Calculated properties

an extra Rh atom in hydrogenated amorphous carbon (a-C:H) with 36% H, charge -1, Fermi level at mid-gap, mean over cells' lowest sites
functional: PBEsol on r2SCAN geometries
remark: not checked against measurements; the glass is a bond-switching model; the glass settled further in some cells
solution energy relative to bulk Rh: 2.25 eV
incorporation energy relative to an isolated Rh atom: -4.42 eV

TaB₂ (tantalum diboride) in No. 191, niobium incorporated on the tantalum sublattice
functional: RPBE on r2SCAN geometries
remark: not checked against measurements
defect formation energy of dissolved Nb, chemical potentials fixed by bulk Nb and bulk Ta: -0.30 eV

Ta₅N₆ in No. 193, silicon incorporated on the nitrogen sublattice
functional: optB86b-vdW on r2SCAN geometries
remark: not checked against measurements
Si impurity formation energy, referenced to bulk Si and N₂: 4.50 eV

TiSi2 in Cmcm, Sc on Ti's site
functional: optB86b-vdW on r2SCAN geometries
remark: not checked against measurements
defect formation energy of dissolved Sc, chemical potentials fixed by bulk Sc and bulk Ti: 0.09 eV

Ni₃Si (trinickel silicide) in No. 221, Cl bound to the Ni vacancy, Cl coordinated by 4 Ni and 4 Si, vacancy formation energy included, Cl from HCl releasing H₂, removed Ni referenced to elemental Ni
functional: r2SCAN+rVV10 on rescaled r2SCAN geometries
remark: not checked against measurements
solution energy without ZPE correction: 4.86 eV
energy of dissolution (r2SCAN ZPVE included): 4.87 eV

ZrSi₂ (zirconium disilicide) in No. 63, germanium incorporated on the zirconium sublattice
functional: PBEsol on r2SCAN geometries
remark: not checked against measurements
defect formation energy of dissolved Ge, chemical potentials fixed by bulk Ge and bulk Zr: 4.34 eV

Nb₄N₃ in No. 139, osmium incorporated on the niobium sublattice, most stable of the symmetry-inequivalent sites
functional: optB86b-vdW on r2SCAN geometries
remark: not checked against measurements
defect formation energy of dissolved Os, chemical potentials fixed by bulk Os and bulk Nb: 2.92 eV

Mo3Al in Pm-3n, interstitial P, most stable site, P next to 3 Mo and 2 Al, host Mo displaced off the lattice sites, P taken from PH3 with release of H2
functional: PBEsol on rescaled r2SCAN geometries
remark: not checked against measurements
solution energy without ZPE correction: 4.12 eV
energy of dissolution (r2SCAN ZPVE included): 3.97 eV

Rh atom dissolved interstitially in amorphous MgAl₂O₄, q = -1, midgap Fermi level, mean over the most stable site in each supercell
functional: r2SCAN+rVV10 on r2SCAN geometries
remark: not checked against measurements; a learned potential made the glass
solution energy relative to bulk Rh: 4.01 eV
incorporation energy relative to an isolated Rh atom: -1.78 eV

VN (vanadium nitride) in No. 187, zinc incorporated on the nitrogen sublattice, chemical potentials bounded by the elemental phases or spontaneous vacancy formation, competing compounds not considered
functional: optB86b-vdW on r2SCAN geometries
remark: not checked against measurements; a structure wasn't relaxed in its final electronic state
solution energy of Zn under V-rich conditions, relative to bulk Zn: 6.54 eV
solution energy of Zn under N-rich conditions, relative to bulk Zn: 9.27 eV

TiAl₃ (titanium trialuminide) in No. 139, yttrium incorporated on the aluminum sublattice, most stable of the symmetry-inequivalent sites
functional: PBEsol on r2SCAN geometries
remark: not checked against measurements
defect formation energy of dissolved Y, chemical potentials fixed by bulk Y and bulk Al: 1.29 eV

added W atom in a-SiCN:H (H content 39 at.%), total cell charge 0, mean over cells of the lowest-energy site
functional: PBEsol on r2SCAN geometries
remark: not checked against measurements; the glass is a bond-switching model; the glass settled further in some cells
solution energy relative to bulk W: 3.18 eV
incorporation energy relative to an isolated W atom: -5.96 eV

HfC in Fm-3m, interstitial Cl, most stable site, Cl taken from Cl2 gas
functional: RPBE on rescaled r2SCAN geometries
remark: not checked against measurements
solution energy without ZPE correction: 4.63 eV
energy of dissolution (r2SCAN ZPVE included): 4.67 eV

an extra La atom in amorphous MoN, relaxed from the largest voids, mean over sites
functional: PBEsol on r2SCAN geometries
remark: not checked against measurements; a learned potential made the glass; an estimate, as the glass settled further at some sites
solution energy relative to bulk La: -2.27 eV

NbB₂ (niobium diboride) in No. 191, interstitial gold atom
functional: PBEsol on r2SCAN geometries
remark: not checked against measurements; it pushes an atom of B off its site
solution energy of Au relative to bulk Au: 9.03 eV

MoN (molybdenum mononitride) in No. 62, palladium incorporated on the nitrogen sublattice, chemical potentials bounded by the elemental phases or spontaneous vacancy formation, competing compounds not considered
functional: optB86b-vdW on r2SCAN geometries
remark: not checked against measurements; the perfect host can distort, which makes this less sure
solution energy of Pd under Mo-rich conditions, relative to bulk Pd: 4.66 eV
solution energy of Pd under N-rich conditions, relative to bulk Pd: 5.73 eV

extra rhodium atom in phosphosilicate glass with a 1:8 P-to-Si ratio, q = -1, midgap Fermi level, mean over the most stable site in each supercell
functional: r2SCAN
remark: not checked against measurements; the glass is a bond-switching model
solution energy relative to bulk Rh: 4.12 eV
incorporation energy relative to an isolated Rh atom: -1.29 eV

glassy SiO_x at x = 1.5 (Si₄₄O₆₆ structural model), one HF molecule, energetically preferred site in one glass model, centered 2.63 Å from the nearest atom of the unperturbed network, closest approach H–O at 1.70 Å
functional: PBE0-D3(BJ) on r2SCAN+rVV10 geometries
remark: not checked against measurements; the glass is a bond-switching model
gas insertion energy E_ins (w.r.t. the free gas, negative for binding): -0.49 eV

NiAl in Pm-3m, Cr on Al's site, rich limits set by the pure elements or spontaneous vacancies, ignoring other compounds
functional: RPBE on r2SCAN geometries
remark: not checked against measurements
solution energy of Cr under Ni-rich conditions, relative to bulk Cr: 0.34 eV
solution energy of Cr under Al-rich conditions, relative to bulk Cr: 1.38 eV

TaN (tantalum nitride) in No. 189, interstitial beryllium atom
functional: PBEsol on r2SCAN geometries
remark: not checked against measurements; may not be converged with the cell's size
solution energy of Be relative to bulk Be: 4.78 eV

Hf (hafnium) in No. 194, interstitial nickel atom
functional: r2SCAN
remark: not checked against measurements
solution energy of Ni relative to bulk Ni: 1.25 eV

NbSi₂ (niobium disilicide) in No. 180, lithium incorporated on the niobium sublattice
functional: r2SCAN
remark: not checked against measurements
defect formation energy of dissolved Li, chemical potentials fixed by bulk Li and bulk Nb: 2.68 eV

AlIr in No. 221, rhenium incorporated on the aluminum sublattice
functional: optB86b-vdW on r2SCAN geometries
remark: not checked against measurements
defect formation energy of dissolved Re, chemical potentials fixed by bulk Re and bulk Al: 4.50 eV

Mo₂C (dimolybdenum carbide) in No. 60, calcium incorporated on the molybdenum sublattice, chemical potentials bounded by the elemental phases or spontaneous vacancy formation, competing compounds not considered
functional: optB86b-vdW on r2SCAN geometries
remark: not checked against measurements
solution energy of Ca under Mo-rich conditions, relative to bulk Ca: 1.61 eV
solution energy of Ca under C-rich conditions, relative to bulk Ca: 1.33 eV

TiN (titanium nitride) in No. 225, C bound to the Ti vacancy, C coordinated to 1 N, host N displaced off-site, vacancy formation energy included, C referenced to diamond and removed Ti to elemental Ti
functional: RPBE on rescaled r2SCAN geometries
remark: not checked against measurements
solution energy without ZPE correction: 6.99 eV

Ti₃SiC₂ (titanium silicon carbide) in No. 194, silver incorporated on the silicon sublattice
functional: optB86b-vdW on r2SCAN geometries
remark: not checked against measurements
defect formation energy of dissolved Ag, chemical potentials fixed by bulk Ag and bulk Si: 1.62 eV

Ti₂CN in No. 141, interstitial sodium atom, alloy with an ordered atomic arrangement
functional: PBEsol on r2SCAN geometries
remark: not checked against measurements
solution energy of Na relative to bulk Na: 9.99 eV

Pd₂Si (palladium silicide) in No. 189, osmium incorporated on the silicon sublattice, most stable of the symmetry-inequivalent sites
functional: optB86b-vdW on r2SCAN geometries
remark: not checked against measurements
defect formation energy of dissolved Os, chemical potentials fixed by bulk Os and bulk Si: 4.31 eV

amorphous La₂Si₂O₇ network, one He atom, energetically preferred site in one glass model, centered 2.96 Å from the nearest atom of the unperturbed network, closest approach He–La at 2.96 Å
functional: rev-vdW-DF2 on r2SCAN+rVV10 geometries
remark: not checked against measurements; a learned potential made the glass
gas insertion energy E_ins (w.r.t. the free gas, negative for binding): -0.04 eV

Li atom dissolved interstitially in amorphous W₅₀Si₂₀N₃₀, relaxed from the largest voids, site-averaged
functional: PBEsol on r2SCAN geometries
remark: not checked against measurements; a learned potential made the glass
solution energy relative to bulk Li: -0.61 eV

V2AlC in P63/mmc, Sn on V's site
functional: r2SCAN
remark: not checked against measurements
defect formation energy of dissolved Sn, chemical potentials fixed by bulk Sn and bulk V: 4.40 eV

an extra Rh atom in amorphous Si4O5N2, charge 0, mean over cells' lowest sites
functional: PBEsol on r2SCAN geometries
remark: not checked against measurements; a learned potential made the glass
solution energy relative to bulk Rh: 2.43 eV
incorporation energy relative to an isolated Rh atom: -4.25 eV